Calculated properties

Formula  Space group  Theory  Calculated band gap [eV]
PtCoPd  #107  LAK  0.00